First-principles data

HSE06 run on rhombohedral Al₂Au₂Mg₂Sr [R-3m] finished: bulk modulus K = 58 GPa
PBEsol run on rhombohedral GaSc₃Mg₂O₈ [R-3m] (remark: doubtful) finished: hole conductivity effective mass (directional harmonic mean) = 1.167 m_e
HSEsol run on orthorhombic BiSc₄Se₃ [Pmmm] finished: calculated bandgap = 0.00 eV
WC run on alpha-iron sesquioxide finished: magnetic moment = 1.43 Bohr magnetons per atom; vs experimental value: saturation moment per atom = 0.002 μB (α (hematite), in a saturating field, along perpendicular to [111], weak ferromagnetic moment of canted antiferromagnet)
PET-MAD-S 1.6 (machine-learned potential) run on MoTa2Nb4 [C2/m], at 9 GPa finished: volume = 16.7 A^3/atom
HSE06 run on CuFeCl3Br [P1] finished: magnetic moment = 0.00 Bohr magnetons per atom
PET-OMat-S (machine-learned potential) run on tetragonal GaFe₅Si₂ [I4/mmm] finished: shear modulus (VRH average) = 117.5 GPa, E_Hill = 296.6 GPa, elastic modulus C11 = 315.6 GPa, elastic modulus C12 = 155.6 GPa, elastic modulus C13 = 154.1 GPa, elastic modulus C33 = 308.8 GPa
GFN1-xTB (tight binding) run on Ti3C2N [Immm] (remark: without LO-TO splitting) finished: highest Γ-point phonon frequency = 561 cm⁻¹
r2SCAN+D3(BJ)-ATM run on monoclinic BiAuTe [C2/c], +2.4% biaxial strain in the (001) plane finished: volume = 29.9 A^3/atom
r2SCAN+D3(BJ) run on C2H6Cl5TaTe [Cmc21], +5.4% shear strain between [010] and [001] finished: strain-induced change in total energy = 0.940 meV/atom, τ = 0.318 GPa
HSE06 run on orthorhombic CoAl [Pnma] finished: near-Fermi-level density of states (DOS, window half-width ≈ 0.2 eV) = 0.437 states/eV per atom
r2SCAN+D3(BJ) run on orthorhombic W₃NbSe₈ [Pmm2] finished: near-Fermi-level density of states (DOS, window half-width ≈ 0.4 eV) = 0.263 states/eV per atom
DD-r2SCANH run on monoclinic Al₂Si₂O₇ [P2₁/c] finished: calculated minimum vertical band gap = 9.215 eV
SevenNet-0 (machine-learned potential) run on cubic Pt₃V [Pm-3m] finished: aggregate compressional wave velocity VP = 4.390 km s⁻¹, transverse acoustic velocity vT in polycrystalline form = 1.860 km s⁻¹, Debye temperature ΘD from the average sound velocity = 253.3 K
r2SCAN+SOC run on cubic Pb₆Ir₇Y₄ [Im-3m], +0.5% uniaxial strain along [001] finished: near-Fermi-level density of states (DOS, window half-width ≈ 0.4 eV) = 0.399 states/eV per atom
LDA run on monoclinic ordered GeS₁.₅Se₀.₅ [Pm] (remark: doubtful: it includes the strain energy of another functional's geometry) finished: heat of formation = -0.31 eV per atom
HISS run on triclinic C₁₈H₁₄O₂S₂ [P-1], at 4 GPa finished: average electron effective mass = 0.85 m_e
r2SCAN run on trigonal In₃Pd₄Y₂ [P-3m1] finished: near-Fermi-level density of states (DOS, window half-width ≈ 0.2 eV) = 0.417 states/eV per atom
PBEsol run on BaCo2Cl6 [P-31m] finished: maximum local spin moment = 2.397 μB
PBEsol run on orthorhombic In₂Fe₅Si [Fmmm] (remark: not the ground state) finished: near-Fermi-level density of states (DOS, window half-width ≈ 0.4 eV) = 1.094 states/eV per atom, maximum local spin moment = 2.182 μB
r2SCAN run on CaAgZnSi2 [C2] finished: heat of formation = -0.34 eV per atom
PBEsol run on monoclinic MnAg₂SiSSe₃ [Cm] finished: volume = 23.0 A^3/atom
TASK run on orthorhombic SnInCuO₄ [Imma] finished: near-Fermi-level density of states (DOS, window half-width ≈ 0.4 eV) = 0.899 states/eV per atom
r2SCAN run on orthorhombic Al₂Zn₃Y [Cmmm] finished: crystallographic density Dx = 5.402 g/cc, mean nearest-neighbour distance = 2.663 Å, unit-cell edge length a = 5.476 Å, length of lattice vector b = 9.200 Å, lattice parameter c = 4.137 Å, Zn-site bond distance averaged over the first neighbor shell = 2.793 Å
r2SCAN run on monoclinic SnAg₂SbS₄ [P2/m] finished: near-Fermi-level density of states (DOS, window half-width ≈ 0.2 eV) = 0.199 states/eV per atom
rev-vdW-DF2 run on orthorhombic PtTaTe₅ [Cmcm], -3% biaxial strain in the (010) plane finished: near-Fermi-level density of states (DOS, window half-width ≈ 0.4 eV) = 0.307 states/eV per atom, strain-induced change in total energy = 24.24 meV/atom, mean in-plane normal stress in the tension-positive convention = -4.688 GPa
PBEsol run on monoclinic Be₂CsI₅ [C2] finished: bulk modulus K = 10 GPa
PBEsol run on cubic SnMn₃ [Pm-3m] (remark: not the ground state) finished: Debye temperature ΘD from the average sound velocity = 302.8 K
vdW-DF-C09 run on monoclinic PdGeS₂Te [C2/m] (remark: doubtful: it includes the strain energy of another functional's geometry) finished: heat of formation = -0.36 eV per atom
TASK run on Ba3MgTa2S9 [P-3m1] finished: calculated bandgap = 1.04 eV
MS-B86bl run on BaSr2Hg4 [Immm], -4.5% biaxial strain in the (001) plane finished: near-Fermi-level density of states (DOS, window half-width ≈ 0.2 eV) = 0.715 states/eV per atom
r2SCAN run on cubic Mn₄C [Pm-3m], on the lattice of Mn4N (remark: doubtful) finished: magnetic moment = 2.61 Bohr magnetons per atom